Calculated properties

DFT (PBEsol) predicts that ordered NbCoSi₀.₂₅Ge₀.₇₅ (No. 215) has a K0 of 201 GPa. DFT (PBEsol) gives CsZnAs (No. 187) a K0 of 33 GPa.